## monoclinic InAlY2O6 (space group Cm, No. 8), (100) biaxial strain, ε = -3%
DFT (PBEsol) results
theoretical band gap: 2.94 eV

## Zr2CO (space group R-3m)
DFT (PBEsol) results
enthalpy of formation: -1.92 eV/atom

## Al3SbTe2 (space group Immm)
DFT (PBEsol) results
lowest ω_opt(Γ) (< 0 if imaginary): 74.38 cm-1

## BaLaRuO4 (space group I4mm)
optB88-vdW results
magnetic moment per atom: 0.09 μB/atom

## trigonal BiAlCl6 (space group P312, No. 149)
r2SCAN+D3(BJ) results
directionally averaged hole effective mass (harmonic mean): 2.442 m_0

## cubic AlCuCoNb (space group F-43m, No. 216)
r2SCAN-L results
enthalpy of formation: -0.27 eV/atom

## tetragonal GaZrSc2C (space group P4/mmm, No. 123)
DFT (PBEsol) results
lowest ω_opt(Γ) (< 0 if imaginary): 132.1 cm-1

## BaIrRhO6 (space group P312), +0.5% uniaxial strain along [0001]
LAK results
density of states N(E) averaged over approximately EF ± 0.2 eV: 0.375 states/eV per atom